According to Boltzmann equation in r2SCAN, with Sr's mass set to 300, monoclinic SrMo5O8 (space group P21/c, no. 14) (temperature: 300, mass of: Sr, mass: 300.0) has a lattice thermal conductivity in its best direction at 300 K by the Boltzmann equation in r2SCAN, with one element's mass changed of 7.16 W/(m K), a lattice thermal conductivity in its worst direction at 300 K by the Boltzmann equation in r2SCAN, with one element's mass changed of 3.98 W/(m K), a ratio of the best direction's lattice thermal conductivity to the worst's at 300 K by the Boltzmann equation in r2SCAN, with one element's mass changed of 1.80, a mean lattice thermal conductivity with one isotope of each element at 300 K by the Boltzmann equation in r2SCAN, with one element's mass changed of 5.48 W/(m K), a mean width of the phonons, as a share of their frequency, at 300 K by the Boltzmann equation in r2SCAN, with one element's mass changed of 0.76 % and a share of the lattice thermal conductivity that is tunnelling between modes at 300 K by the Boltzmann equation in r2SCAN, with one element's mass changed of 5.85 %.